Computed values

1. trimethylsilyl-passivated SiO2 (101) surface (α-cristobalite model) with 2.4 ≡Si-O-SiMe3 and 2.4 OH per nm², etch step (*O)Si(CH3)3 + HF(g) + H2O(g) → *OH + H2O(g) + SiF(CH3)3(g) (HF breaking the last Si-O back bond, with H2O as the proton's relay), 1.63 nm² surface cell: ωB97M-V//r2SCAN+rVV10 with a CCSD(T) cluster correction (remark: not checked against measurements) co-adsorption energy of both molecules before reaction (negative if bound) -1.29 eV, reaction energy (from the separated reactants to the separated products) -0.26 eV, reaction energy (from the separated reactants to the adsorbed products, before desorption) -1.14 eV, desorption energy of both gaseous products 0.88 eV